DFT-PBE predicts that ordered Na1.5Li0.5O (space group Pn-3m) (remark: doubtful) has a hole mass (harmonic mean over directions) of 1.503 m_e.